Compound	System	Method	Remark	Result
amorphous SiO2 surface bearing 4.1 OH per square nanometre	etch step (*O)2SiF2 + HCl(g) → (*O)SiClF2 + *OH (HCl breaking the Si-O back bond), 1.45 nm² cell, Si site starting with 1.58 and 1.58 Å bonds to F and 1.59 and 1.61 Å bonds to O	RPBE//r2SCAN+rVV10	r2SCAN+rVV10 missed its lab check on barriers; one patch of a glass that a learned potential made; one site of one small amorphous model; the reference surface relaxed to a lower form; the surface is metastable, as it has a lower form	E_a from the adsorbed state 1.57 eV; apparent activation barrier relative to the separated reactants 1.52 eV; reverse barrier 0.93 eV
a-HfO2 slab with 6.7 surface OH per nm²	reaction iPrOH → OiPr* + H* (by O-H scission; iPrOH = isopropanol), in-plane cell area 1.19 nm²	r2SCAN+rVV10	this method missed its lab check on barriers; one patch of a glass that a learned potential made	activation barrier relative to the adsorbed state 0.56 eV; ΔE_TS (vs. separated reactants) -0.69 eV
amorphous Al2O3 with 7.2 OH per nm²	reaction O-H* + Hf(NO3)4 → O-Hf(NO3)3* + HNO3, 1.11 nm² cell	r2SCAN+rVV10	this method missed its lab check on barriers; includes a surface proton's move; one patch of a glass that a learned potential made; other bonds change too; the slab has a lower form	activation barrier relative to the adsorbed state 1.10 eV
H-terminated Si(100)-(2×1), one H per dimer atom	etch step Cl2(g) → Cl (on its neighbour Si) + Cl (on the site's own Si), with the surface's Si-Si (the named bond) parted (the first reaction of Cl2 near the Si-Si dimer bond of (*Si)2(*SiH)SiH), 1.18 nm² slab cell	RPBE//r2SCAN+rVV10	r2SCAN+rVV10 missed its lab check on barriers; another bond may react more easily	E_a from the adsorbed state 0.35 eV; apparent activation barrier relative to the separated reactants 0.50 eV; reverse barrier 3.10 eV; overall energy barrier (largest energy rise from any state to any later state) 0.50 eV
chlorine-covered Si(001) with a (2×1) reconstruction	reaction GeCl2(g) + Cl* → GeCl3* (insertion in a surface bond) at a surface Ge atom next to Si, A_cell = 2.36 nm²	rev-vdW-DF2//r2SCAN+rVV10	not checked against measurements	activation energy E_a measured from the adsorbed state 0.64 eV; transition state energy E_TS referenced to the non-interacting reactants 0.28 eV; reverse barrier 0.75 eV; overall activation energy (maximum energy increase from any state to any later state) 0.64 eV
a-Si3N4 with 4.3 NH2/nm² and 4.3 NH/nm²	reaction N-H* + HfCp2Me2 → N-Hf(C5H5)2Me* + CH4 (HfCp2Me2 = bis(cyclopentadienyl)dimethylhafnium), in-plane cell area 1.16 nm²	r2SCAN+rVV10	this method missed its lab check on barriers; its edge-sharing tetrahedra may be unusually reactive; one patch of a glass that a learned potential made; the slab has a lower form	activation barrier relative to the adsorbed state 0.92 eV; ΔE_TS (vs. separated reactants) 0.06 eV